- GeMgSeTe [P4/mmm, no. 123]: r²SCAN computed band gap 0.00 eV
- Pt3GeSe4, two-dimensional crystal: PBE mean distance to the nearest neighbour 2.500 Å, height between the outermost atoms 2.148 Å, lattice constant a 6.710 Å, mean distance from the Pt site to its 4 nearest neighbours 2.463 Å
- TaW2ReSe8 [Pmm2, no. 25]: optB88-vdW density of states within about 0.4 eV of the Fermi level 0.382 states/eV per atom
- MgScS2I [I-4m2, no. 119], ε_biax = -1.5% in the (001) plane: r²SCAN energy relative to the unstrained cell 2.261 meV/atom, mean in-plane stress, positive in tension -0.880 GPa
- ordered Hf0.75Zr0.25N [Imm2, no. 44], -2% [010] uniaxial strain: TPSS density of states within about 0.2 eV of the Fermi level 0.225 states/eV per atom
- Sn2Ge2SeTe3 [Pm], -0.5% biaxial strain in the (001) plane: rev-vdW-DF2 volume 28.8 Å³/atom
- BaPbTi2O6 [I4mm], +1.6% biaxial strain in the (001) plane: PBEsol strain normal to the (001) plane -2.331 %
- ordered PtS0.5Se0.5 [P-6m2, no. 187]: MACE-MPA-0 (machine-learned potential) volume 18.5 Å³/atom